First-principles data

We ran PET-MAD-S 1.6 (machine-learned potential) on monoclinic Ta1 Ti1 W4 (space group C2/m) and found that its volume is 16.3 Å³/atom.